First-principles data

formula & space group & method & cell volume per atom [A^3/atom] \\
\hline
AlBi₃Mo₄N₁₂ & C2, No. 5 & PET-OMAD-S (machine-learned potential) & 14.2 \\